DFT results

With GGA-PBEsol, we obtain for wurtzite GaN (space group P6_3mc, #186) a lowest Γ-point phonon frequency excluding acoustic modes (imaginary reported as negative) of 136.1 cm⁻¹, an ε_∞ (isotropic average) of 5.852 and a polarization-averaged long-wavelength refractive index of 2.419. When GaN (P63mc) is measured, the electronic permittivity is 5.2 (wurtzite, averaged over three Cartesian directions) and the refractive index is 2.3 (wurtzite, at 1550 nm).

With PET-OMat-S (machine-learned potential), we obtain for HgCd2SSe2 (space group I-4m2, #119) a lowest Γ-point phonon frequency excluding acoustic modes (imaginary reported as negative) of 27.07 cm⁻¹.

With GGA-PBEsol, we obtain for MgCNi3 (space group Pm-3m) (+1% biaxial strain in the (001) plane) a lowest Γ-point phonon frequency excluding acoustic modes (imaginary reported as negative) of 130.6 cm⁻¹.

With SevenNet-0 (machine-learned potential), we obtain for CrB-type NbB (space group Cmcm, #63) (+1% uniaxial strain along [010]) a lowest Γ-point phonon frequency excluding acoustic modes (imaginary reported as negative) of 130.5 cm⁻¹.